Calculated properties

r2SCAN+rVV10 run on potassium indium gallium iodide (KInGa₂I₄) (P2/m, no. 10) finished: ΔE(VB1–VB2) = 1.46 eV
r2SCAN run on Nb-Ru-Pt compound Nb₃RuPt₂ (Pmma, no. 51) finished: ruthenium electric field gradient (V_zz) = -6.50 ×10²¹ V/m², asymmetry parameter of the electric field gradient at Ru = 0.25, Ru quadrupolar coupling constant C_Q (absolute value) = 72.3 MHz, highest NQR transition frequency for Ru = 21.4 MHz
r2SCAN run on scandium tungsten carbide (Sc₂W₂C₃) (C2/m, no. 12) finished: absorption cross section per unit volume of a small sphere in water from 400 to 700 nm = 16 μm²/μm³, absorption cross section per unit volume of a small sphere in water from 700 to 1350 nm = 6.0 μm²/μm³
r2SCAN run on strontium actinium niobium oxide (Sr₂AcNbO₆) (P2₁/c, no. 14) finished: atomic volume = 15.6 Å3/atom
r2SCAN run on ordered Mg₀.₅Zn₁.₅Zr (P4/mmm, no. 123) finished: distance between the nearest magnesium and zinc atoms = 2.82 Å, distance between the nearest zirconium and zinc atoms = 2.92 Å
r2SCAN run on HfTa3Ga2 (Fmm2) finished: C44 = 89.9 GPa, C55 = 147 GPa, C66 = 148 GPa
r2SCAN run on Hf-Ni-Pt compound Hf₂Ni₂Pt (P4/mbm, no. 127) finished: interband part of Im ε(ω) at a photon energy of 3 eV = 15, interband part of Im ε(ω) at a photon energy of 5 eV = 9.8
HSE06 run on C16H12ClFO2S (P-1) finished: calculated band gap = 3.44 eV
r2SCAN run on Hf-Fe-Pd compound Hf₃Fe₂Pd (P4/mmm, no. 123) (remark: metallic, and in good metals electrons carry most of the heat) finished: K/G = 2.55, v_l = 4.30 km s⁻¹, v_t = 2.18 km s⁻¹, mean acoustic wave velocity = 2.44 km s⁻¹, Debye temperature (Θ_D) = 285 K, theoretical minimum κ_L = 0.74 W/(m·K)
r2SCAN run on Mg-Zn-In compound Mg₂Zn₂In₃ (Cmmm, no. 65) finished: mean atoms-in-molecules (AIM) charge on Mg = 1.52 e, mean atoms-in-molecules (AIM) charge on Zn = -0.96 e, mean atoms-in-molecules (AIM) charge on In = -0.37 e
r2SCAN run on phenakite-type Be₂GeO₄ finished: band gap E_g neglecting spin-orbit coupling (r2SCAN) = 4.96 eV
r2SCAN+U run on bismuth copper ruthenium oxide (Bi₂CuRuO₆) (P2₁/c, no. 14) finished: bismuth electric field gradient (V_zz) = 6.73 ×10²¹ V/m², asymmetry parameter of the electric field gradient at Bi = 0.79, Bi quadrupolar coupling constant C_Q (absolute value) = 68.6 MHz, highest NQR transition frequency for Bi = 10.8 MHz, copper electric field gradient (V_zz) = 4.32 ×10²¹ V/m², asymmetry parameter of the electric field gradient at Cu = 0.87